DFT results

r2SCAN+rVV10 predicts that Ag3Te3Y [R3m] has an energy of formation of -0.6 eV per atom.